Computed values

Formula, Space group, Case, Functional, Result
monoclinic Sc6AsS5, C2/m, "titanium atom occupying a scandium lattice site (site 2 of 2), with 16.7% titanium", GGA-PBEsol, density of states within about 0.4 eV of the Fermi energy 0.487 states/eV per atom
rhombohedral Pt3Cu4, R3, "zinc atom occupying a platinum lattice site, with 8.33% zinc", GGA-PBEsol, density of states within about 0.4 eV of the Fermi energy 0.546 states/eV per atom
CaCu4Al8, C2/m, -, GGA-PBEsol, density of states within about 0.4 eV of the Fermi energy 0.241 states/eV per atom
monoclinic Au3Sn2Sb, C2/c, -, HSE, density of states within about 0.4 eV of the Fermi energy 0.337 states/eV per atom
Nb5MoC3N3, P3m1, "neutral Nb vacancy (site 1 of 5), 48-atom cell", GGA-PBEsol, density of states within about 0.4 eV of the Fermi energy 0.342 states/eV per atom
Ca6MoO8, Fm-3m, "neutral H interstitial, 30-atom cell", HSE, density of states within about 0.4 eV of the Fermi energy 0.027 states/eV per atom; spin polarisation in the vicinity of the Fermi level 99.97 %; M_tot per cell 5 μ_B; largest single-site spin moment (m_max) 1.756 μ_B
trigonal Sc3Ru2Pt, P-3m1, "silver atom occupying a platinum lattice site, 1 in every 6 substituted", r²SCAN+SOC, density of states within about 0.4 eV of the Fermi energy 0.381 states/eV per atom
cubic Ni12ZnGe3, Im-3m, -, r²SCAN, density of states within about 0.4 eV of the Fermi energy 0.635 states/eV per atom; spin polarisation in the vicinity of the Fermi level -38.37 %; largest single-site spin moment (m_max) 0.232 μ_B